First-principles data

1. Cl-terminated Si(100)-(2×1) (one Cl per dimer atom), etch step ClF(g) → Cl (on the site's neighbour Si and a further Si) + F (on the site's own Si), with the surface's Si-Si parted, and Si-Cl formed (the first reaction of ClF near the Si-Si dimer bond of (*Si)2(*SiCl)SiCl), 1.18 nm² cell: RPBE//r²SCAN+rVV10 (remark: not checked against measurements) E$_{ads}$ of the reactant (negative if bound) 0.10 eV
2. α-cristobalite SiO$_{2}$(101) with a single-silanol density of 4.9 nm⁻², reaction O-AlMe2* + Me2NNH2 → O-AlMe(NHNMe2)* + CH4 (co-reactant's ligand exchange; following O-H* + AlMe3 → O-AlMe2* + CH4; the grafted Al is bonded to one O and one OH of the surface), 1.63 nm² cell: RPBE//r²SCAN+rVV10 (remark: not checked against measurements; includes a rearrangement of the surface) E$_{ads}$ before reaction (negative = bound) -0.53 eV
3. H-terminated Ge(110), reaction GeCl4(g) + H* → GeCl3* + HCl(g) (exchange with a surface group; the two bonds swap partners) at a surface Ge atom, 1.36 nm² cell: RPBE//r²SCAN+rVV10 (remark: not checked against measurements) reactant adsorption energy (negative if bound) 0.17 eV, E$_{rxn}$ (separated products vs. separated reactants) 0.22 eV, reaction energy from separated reactants to adsorbed products, before desorption 0.25 eV, desorption energy of the gaseous product -0.03 eV
4. hydroxylated monoclinic HfO2(-111), with 2.3 terminal OH and 2.3 bridging OH per nm², reaction O-H* + ZrI4 → O-ZrI3* + HI (first ligand exchange), 1.31 nm² cell: HSE06-D3(BJ)//r²SCAN+rVV10 (remark: not checked against measurements; includes a rearrangement of the surface; other bonds change too; that state lies past the path's highest saddle) E$_{ads}$ before reaction (negative = bound) -3.58 eV